| compound | space group | method | remark | energy of mixing from Fe3Ga2Si4 and Fe3Ga2Ge4 in the Cmcm structure [meV/atom] |
|---|---|---|---|---|
| Fe6Ga4Si3Ge5 | Amm2 | LDA | doubtful: it includes the strain energy of another functional's geometry | -20.60 |